First-principles data

the gas-phase ion-pair formation e⁻ + PMe → P⁻ + CH3⁺ + e⁻
functional: CCSD(T)//ωB97X-D3(BJ)
remark: not checked against measurements
0 K thermochemical threshold energy: 11.74 eV

gas-phase ion-pair dissociation e⁻ + SiOClBr → SiOBr⁺ + Cl⁻ + e⁻
functional: ωB97M-V//ωB97X-D3(BJ)
remark: not checked against measurements
0 K thermochemical threshold energy: 9.74 eV

gas-phase dissociative ionization e⁻ + cyclopentanone → C5H7O (SMILES O=C1[CH]CCC1) + H⁺ + 2 e⁻
functional: PBE0-D3(BJ)//ωB97X-D3(BJ)
0 K thermochemical threshold energy: 17.33 eV

gas-phase dissociative electron attachment e⁻ + CuCp(NH3) → Cu(NH3) + Cp⁻
functional: B2GP-PLYP-D3(BJ)//ωB97X-D3(BJ)
remark: not checked against measurements
0 K thermochemical threshold energy: 1.52 eV

gas-phase dissociative electron attachment e⁻ + TiCp(OH) → TiCp⁻ + OH
functional: ωB97M-V//ωB97X-D3(BJ)
remark: not checked against measurements; a ground state's spin is unsure
0 K thermochemical threshold energy: 4.98 eV

gas-phase dissociative ionization e⁻ + ZnEtPh → ZnEt + Ph⁺ + 2 e⁻
functional: r2SCAN-D4//ωB97X-D3(BJ)
remark: not checked against measurements
0 K thermochemical threshold energy: 11.46 eV

gas-phase ion-pair formation e⁻ + ZnMe(OMe) → Zn(OMe)⁻ + CH3⁺ + e⁻
functional: PBE0-D3(BJ)//ωB97X-D3(BJ)
remark: not checked against measurements
0 K thermochemical threshold energy: 11.50 eV

the gas-phase dissociative ionization e⁻ + RhCp → Rh⁺ + Cp + 2 e⁻
functional: r2SCAN-D4//ωB97X-D3(BJ)
remark: not checked against measurements; an atom's spin-orbit lowering may be too small
0 K thermochemical threshold energy: 10.82 eV